Simulation summary

- amorphous Ga-Zn oxide (Ga:Zn = 5:1), O atom (neighbours Ga at 1.84 Å (which has 4 O), Ga at 1.85 Å (3 O), Zn at 2.08 Å (4 O); 2.9 Å from the defect) at an O vacancy (charge +1; the missing O was bonded to 2 Ga and 1 Zn; nearest metals Ga at 1.9 Å, Ga at 2.0 Å, Zn at 2.5 Å, Ga at 3.0 Å and Ga at 3.2 Å): LAK on r2SCAN geometries (remark: a learned potential made the glass; this form is never the stable one in HSE06) integrated s spin density within the atom's PAW sphere 0.009 electrons, p-electron spin moment of the atom within its PAW sphere 0.101 electrons
- amorphous ternary oxide containing gallium and zinc in a mole ratio of 1 to 5, O atom (neighbours Zn at 1.96 Å (which has 4 O), Zn at 1.98 Å (4 O), Zn at 1.98 Å (4 O), Zn at 2.07 Å (4 O); 2.46 Å from the defect) with the most spin in its sphere at interstitial H (charge 0; as H on metal; nearest metals Zn at 1.7 Å, Zn at 1.8 Å, Zn at 3.1 Å, Zn at 3.3 Å and Ga at 3.3 Å): HSE06 on r2SCAN geometries (remark: a learned potential made the glass; the structure isn't a minimum in HSE06; this form is never the stable one in HSE06) integrated s spin density within the atom's PAW sphere 0.005 electrons, p-electron spin moment of the atom within its PAW sphere 0.223 electrons
- amorphous oxide with a metal composition of In:Ga:Zn = 4:1:1, In atom (neighbours O at 2.07, 2.11, 2.13, 2.17, 2.19 and 2.47 Å; nearest metal In at 3.23 Å; 5.08 Å from the defect) at an O vacancy holding one H (charge 0; as H on metal; the missing O was bonded to 3 In and 1 Zn; nearest metals In at 1.9 Å, Ga at 1.9 Å, In at 2.5 Å, In at 3.0 Å and Zn at 3.0 Å): HSE06 on r2SCAN geometries (remark: a learned potential made the glass; the structure isn't a minimum in HSE06; it may ionize in a larger cell; this form is never the stable one in HSE06) integrated s spin density within the atom's PAW sphere 0.001 electrons, p-electron spin moment of the atom within its PAW sphere 0.000 electrons, d-projected spin population within the atomic PAW sphere 0.000 electrons
- a-InGaZnO4 obtained at a quenching rate of 3 K ps⁻¹, In atom (neighbours O at 2.08, 2.10, 2.11, 2.13 and 2.32 Å; nearest metal Ga at 3.14 Å; 3.81 Å from the defect) at an O vacancy (charge +1; the missing O was bonded to 1 In, 1 Ga and 2 Zn; nearest metals Ga at 1.6 Å, In at 2.1 Å, Zn at 2.5 Å, Zn at 2.5 Å and Zn at 3.7 Å): r²SCAN (remark: a learned potential made the glass; this form is never the stable one in HSE06) integrated s spin density within the atom's PAW sphere 0.004 electrons, p-electron spin moment of the atom within its PAW sphere 0.000 electrons, d-projected spin population within the atomic PAW sphere 0.000 electrons
- amorphous ternary oxide containing indium and zinc in a mole ratio of 2 to 1, O atom (neighbours Zn at 1.86 Å (which has 4 O), Zn at 1.95 Å (4 O), In at 2.19 Å (6 O); 2.4 Å from the defect) at interstitial H (charge 0; as H on metal; nearest metals Zn at 1.7 Å, In at 2.1 Å, Zn at 3.0 Å, Zn at 3.3 Å and In at 3.4 Å): HSE06 on r2SCAN geometries (remark: a learned potential made the glass; the structure isn't a minimum in HSE06; this form is never the stable one in HSE06) integrated s spin density within the atom's PAW sphere 0.006 electrons, p-electron spin moment of the atom within its PAW sphere 0.153 electrons
- amorphous oxide with a metal composition of In:Ga:Zn = 1:1:2, Ga atom (neighbours O at 1.85, 1.88 and 1.90 Å; nearest metal Ga at 3.14 Å; 1.73 Å from the defect) with the most spin in its sphere at an O vacancy (charge +1; the missing O was bonded to 2 Ga and 1 Zn; nearest metals Ga at 1.7 Å, Ga at 2.2 Å, Ga at 3.1 Å, Zn at 3.3 Å and Zn at 3.4 Å): HSE06 on r2SCAN geometries (remark: a learned potential made the glass; this form is never the stable one in HSE06) integrated s spin density within the atom's PAW sphere 0.080 electrons, p-electron spin moment of the atom within its PAW sphere 0.076 electrons, d-projected spin population within the atomic PAW sphere 0.011 electrons
- amorphous Ga-Zn oxide (Ga:Zn = 2:1), Ga atom (neighbours O at 1.82, 1.84, 1.86 and 1.90 Å; nearest metal Zn at 2.82 Å; 3.23 Å from the defect) at an O vacancy (charge +1; the missing O was bonded to 2 Ga and 1 Zn; nearest metals Zn at 1.6 Å, Ga at 1.7 Å, Ga at 2.7 Å, Ga at 3.2 Å and Ga at 3.5 Å): LAK on r2SCAN geometries (remark: a learned potential made the glass; this form is never the stable one in HSE06) integrated s spin density within the atom's PAW sphere -0.002 electrons, p-electron spin moment of the atom within its PAW sphere -0.002 electrons, d-projected spin population within the atomic PAW sphere 0.000 electrons
- amorphous ternary oxide containing indium and zinc in a mole ratio of 1 to 1, Zn atom (neighbours O at 1.96, 1.98, 1.98 and 2.04 Å; H at 1.71 Å; nearest metal Zn at 2.71 Å; 1.71 Å from the defect) at interstitial H (charge 0; as H on metal; nearest metals Zn at 1.7 Å, In at 2.1 Å, Zn at 2.4 Å, Zn at 2.9 Å and In at 3.0 Å): LAK on r2SCAN geometries (remark: a learned potential made the glass; the structure isn't a minimum in HSE06; this form is never the stable one in HSE06) integrated s spin density within the atom's PAW sphere -0.013 electrons, p-electron spin moment of the atom within its PAW sphere -0.008 electrons, d-projected spin population within the atomic PAW sphere 0.093 electrons